{"compound": "the reaction CF2C(O)CC(CF)O* → CC(O)CC(CF2)O* + F* on Al/Cu-terminated η2-CuAl(001) (axes b < c < a)", "method": "optB88-vdW//rev-vdW-DF2", "remark": "the same calculation in rev-vdW-DF2 missed its lab check; no saddle, as the path falls straight to the products", "energy barrier of the proposed pathway from the adsorbed reactant [eV]": 0.04}
{"compound": "freestanding (001)-oriented ZrO2 thin film 6 cation layers thick, cut from the ferroelectric orthorhombic Pca2_1 phase", "system": "1 adsorbed H2O per face in a 27 Å² cell, negative face given 1 H⁺ taken from the positive face, polar direction c", "method": "one-shot HSE06 on r²SCAN+rVV10 orbitals and geometries", "remark": "not checked against measurements; rough, as the bare film leaves this phase", "ΔE per cell for H2O uptake by the bare film (ΔE < 0 is favorable) [eV]": -1.980}
{"compound": "zirconium grain boundary diffusion in fcc copper at the Σ9 (221)[1-10] symmetric tilt GB", "method": "RPBE", "remark": "the same calculation in r2SCAN missed its lab check", "activation energy Q for diffusion parallel to [1-10], incl. any defect formation [eV]": 0.83}
{"compound": "clean (0001) surface of ruthenium", "system": "band of the antisymmetric B-Cl stretch of Cl bonded to B and Ru (mixed with the Ru-B stretch of B bonded to two Cl and three Ru; one mode per cell) at the reacting site after the step BCl3 → BCl2* + Cl*, supercell cross-section 1.0 nm²", "method": "PBEsol", "remark": "not checked against measurements; the product may have lower forms", "out-of-plane IR intensity per cell [km/mol]": 0.1}
{"compound": "acidic Si–O hydrolysis (cluster: Si(OSiH3)F2-OSiH3, model for: SiO2, etchant: aq. H3O⁺)", "system": "explicit solvation by 4 further H2O, 1 mol dm⁻³ etchant, by an associative mechanism", "method": "ωB97M-V/SMD//B3LYP-D4", "remark": "this method missed its lab check; probably too high, as the hydronium must stay beside the bond", "Eel(reactant complex) − Eel(separated reactants) [kJ/mol]": -31.8, "electronic energy change from the separated reactants to the first transition state (forming the Si-O bond) [kJ/mol]": -9.3, "electronic energy ΔE of the first intermediate (an adduct) with the separated reactants as zero [kJ/mol]": -25.2, "second-step (2 H transfers) transition-state electronic energy relative to the reactants at infinite separation [kJ/mol]": 8.3, "ΔEel(separated reactants → adduct IM2) [kJ/mol]": -14.5, "electronic energy of the third saddle point (Si-O breaking) relative to the separated-reactant limit [kJ/mol]": -4.1}
{"compound": "P substituting for Ni at the coincidence interface of Si-terminated NiSi2(111) with Ta-terminated WC-type TaN(0001)", "system": "one solute per 0.88 nm² of interface, lattice-matched at 7:12 surface cells with a 10.9° twist, mismatch strain of -1% and -1% taken up by TaN", "method": "RPBE", "remark": "not checked against measurements; an idealized interface, with no sites tried inside the TaN; the solute relaxes over 1 Å off that site", "solute segregation energy to the energetically preferred site from a substitutional site in bulk NiSi2 (negative if bound) [eV]": -1.43}
{"compound": "aqueous conversion of [CeF3(OH)(H2O)2]⁻ (roughly octahedral, doublet) to [CeF3(OH)]⁻ (tetrahedral, doublet)", "system": "balanced with H2O(l)", "method": "r²SCAN-D4/SMD//B3LYP-D4 with no outer waters", "remark": "not checked against measurements; Ce's f orbital was held fixed, which can move it by several kJ/mol", "change in standard Gibbs free energy at 25 °C [kJ/mol]": -0.4}
{"compound": "HCHO(ads) → CH2(ads) + O(ads) on Mo(110) at a Cl precoverage of 8.9 nm⁻²", "system": "cell cross-section 1.12 nm^2", "method": "RPBE//rev-vdW-DF2", "remark": "not checked against measurements; the layer rearranges into a higher form than its reference, and a lower one may exist", "reaction energy for separately adsorbed reactants and products [eV]": -1.15}